Cs3La2YO6 in C2/m / HSE06 / computed E_gap: 3.95 eV